Simulation summary

## β-Si3N4(0001) at 6.0 Si-H/nm² plus 6.0 NH/nm², etch step (*N)2(*NH)SiH + HF(g) → (*N)2SiHF···*NH2 (HF adding across the Si-N back bond (to *NH)), simulation cell of 1.50 nm²
r2SCAN+rVV10 results
Si-F distance at the transition state (a bond that the reaction forms): 2.22 Å
N-H distance at the transition state (a bond that the reaction forms): 1.07 Å
scissile F–H bond length in the transition structure: 1.47 Å
ν_imag(TS) (lower bound): 281 cm^-1

## (110) surface of silicon with every outermost atom terminated by a single hydrogen atom, etch step (*Si)(*SiH)2Si• + NF3(g) → (*Si)(*SiH)2SiF + NF2(g) (the dangling bond taking F from NF3), simulation cell of 1.25 nm²
r2SCAN+rVV10 results
Si-F distance at the transition state (a bond that the reaction forms): 2.62 Å
scissile F–N bond length in the transition structure: 1.53 Å
ν_imag(TS) (lower bound): 410 cm^-1